First-principles data

wurtzite GaN in P63mc, Sn on Ga's site next to interstitial F, charge +1, spin 1/2, about C1 symmetry, nucleus: Ga with 4 N at 1.94 to 1.95 Å, 1.95 Å from the atom with the most spin
functional: PBEsol on HSE06 geometries
remark: the isotropic part lacks core polarization
Fermi contact term for ⁶⁹Ga: -67.0 MHz
b(⁶⁹Ga) (axial hf term, A∥ = a + 2b): -1.54 MHz